Calculated properties

r2SCAN run on MnFeAl2 [P4/mmm] finished: volume dependence of the magnetic moment, ∂ln m/∂ln V = 0.87, bulk modulus under hydrostatic loading = 119 GPa
r2SCAN run on Co4Ni4Pt [I4/mmm] finished: volume dependence of the magnetic moment, ∂ln m/∂ln V = 0.46, bulk modulus under hydrostatic loading = 226 GPa